compound & case & theory & remark & result \\
\hline
unsupported (110) nanosheet comprising 6 cationic layers of t-HfO$_2$ (P42/nmc) & indices w.r.t. 3.6×3.6×5.2 Å cell, O swapped for 2 F on both sides, 2× per side per 26 Å² & r2SCAN+rVV10 & not checked against measurements; it may have no barrier to the lower form; only metastable & mean cation Bader charge in cation layer 1 (counted from the surface, mean of both faces) 2.76 e; mean cation Bader charge in cation layer 2 (counted from the surface, mean of both faces) 2.67 e; mean cation Bader charge in cation layer 3 (counted from the surface, mean of both faces) 2.67 e \\
amorphous MoO3 with 4.1 OH per nm² (a model of molybdenum's native oxide), carrying the product of Mo(CO)6 → Mo(CO)5* + CO & reaction Mo(CO)5* + H2 → Mo(CO)5(H2) (which leaves the surface), 1.46 nm² periodic slab, gas held at 10 Pa & transition-state theory on optB88-vdW//r2SCAN+rVV10 & not checked against measurements; from a constrained structure, not a true saddle; one patch of a glass that a learned potential made; the precursor's own reaction is doubtful; with estimated vibrations & Arrhenius activation energy of the reaction from the adsorbed state (250 °C) 0.75 eV; log10 of the rate constant of the reaction from the adsorbed state in s⁻¹ (250 °C) 5.1; log10 of the reaction probability per collision (250 °C) -7.8 \\
Cl-covered Mo(100) at a coverage of 2.5 Cl atoms/nm², starting from the clean surface & 0.79 nm² surface cell & r2SCAN+rVV10 & r2SCAN+rVV10's magnetism here may be an artefact; this method missed its lab check on level shifts & work function 4.63 eV; change in work function from the unmodified surface 0.48 eV \\
wurtzite GaN with 4.17% Ca and 4.17% Hf on the cation sublattice & single-domain, fully relaxed Ga$_{44}$Ca$_2$Hf$_2$N$_{48}$ supercell, one special quasi-random structure & r2SCAN+rVV10 & - & clamped-ion piezoelectric constant e33 -0.86 C/m²; internal-strain part of the piezoelectric constant e33 1.86 C/m²; clamped-ion elastic constant C33 431 GPa \\